TASK gives N on O's site near the interface of SiO2 on Si(001) (site with 2 bonded Si neighbours, 0.3 Å into Si from interface 2) (remark: one site in one model; shallow levels aren't counted) a most stable defect charge state with the Fermi energy at the top of the silicon valence band of 0.00 e and a thermodynamically stable charge state for EF at the Si CBM of -1 e. HSE06 hybrid DFT predicts that the Cd_Ga-Mn_Ga complex in wurtzite gallium nitride (charge -1, spin 2, about Cs symmetry, nucleus: Mn with 4 N at 1.87 to 2.01 Å, part of the defect and with the most spin) has a net unpaired spin inside the atomic Voronoi polyhedron of 3.821 electrons, a s-projected spin magnetization within the atom's PAW sphere of 0.025 electrons, a net p-electron spin within the atom's projector augmented-wave sphere of 0.056 electrons and a d-projected spin magnetization within the atom's PAW sphere of 3.647 electrons. PBEsol on r²SCAN+rVV10 geometries gives NaCl-type SrO with 8 Ba substituted for Sr per 16 formula units (stress-free P1 structure, one SQS configuration, axes of the pseudocubic cell with a ≤ b ≤ c) (remark: not checked against measurements) an a-axis Born effective charge averaged over the O atoms of -2.61 e, a mean Born effective charge Z*bb of O of -2.61 e and a mean Born effective charge Z*cc of O of -2.61 e. r²SCAN+rVV10 predicts that the etch step F(g) → F (on its neighbour Si), with none of the surface's bonds parted, though Ge-Si is stretched to 3.0 Å (the first reaction of F• near the Si-Si back bond of (*GeF)(*Si)2SiF) on Si₀.₅Ge₀.₅(100)-(2×1) slab with every dimer atom bonded to a single F (near the site: one Si atom starts bonded to Si at 2.35, Ge at 2.39, Ge at 2.40, Ge at 2.40 Å, 1.22 nm² cell) (remark: not checked against measurements; its electronic state is in doubt; one random arrangement of the alloy) has a reaction energy from the separated reactants to the product of -3.61 eV. r²SCAN with a full core hole predicts that an O atom (of a hydroxyl; neighbours Zn at 1.92 Å (which has 4 O), Zn at 2.07 Å (4 O), Zn at 2.09 Å (4 O); H at 0.997 Å; 1.0 Å from the defect) at interstitial H (charge +1; as a hydroxyl; nearest metals Zn at 2.3 Å, Zn at 2.4 Å, Zn at 2.5 Å, Zn at 2.7 Å and Zn at 3.0 Å) in amorphous Ga-Zn-O with Ga:Zn = 1:5 (broadening width 1 eV, energies corrected to reproduce the experimental peak in ZnO) (remark: not checked against measurements; a learned potential made the glass) has an O K-edge XAS peak cross-section (1st of 2 peaks) of 1.49 Mb and a σ_abs at O K-edge peak 2 of 2 of 0.44 Mb. a collision-limit estimate on ωB97M-V//PBE0-D3(BJ) predicts that the gas-phase reaction Ga(CF3)Cl2 → Ga(CF3)Cl + Cl (remark: not checked against measurements) has a log10(k∞,max/s⁻¹) at 200 °C of -27.9, a log10(k∞,max/s⁻¹) at 300 °C of -20.0 and a log10(k∞,max/s⁻¹) at 400 °C of -14.4. HISS predicts that interstitial O near the interface of amorphous HfO2 on amorphous Al2O3 (1.7 Å into the amorphous Al2O3 from interface 1, bonded to 2 Al + 1 Hf at charge +2, bonded to 3 Al at charge -2) (remark: one site in one model; the defect moves or rebonds away from this site; its depth differs with its charge; the same calculation in HSE06 missed its lab check) has a Fermi level above the amorphous HfO₂ VBM at which charge states +2 and +1 have equal formation energy of 1.28 eV and a Fermi level above the amorphous HfO₂ VBM at which charge states +1 and 0 have equal formation energy of 1.59 eV. optB86b-vdW predicts that an antiparallel bilayer of CdI2-type ZnCl2 on GaS midway between AbbA BaC and AbbA CbA stacking (stacking notation starts at the bottom, capitals mark anions, common in-plane lattice imposed on the layers) (remark: not checked against measurements) has a total energy minus that of the AbbA BaC structure of 11.00 meV per unit cell, an interlayer gap Δz between the interfacial atomic planes of 3.215 angstrom and a potential step (top vacuum minus bottom vacuum) of 71.5 mV.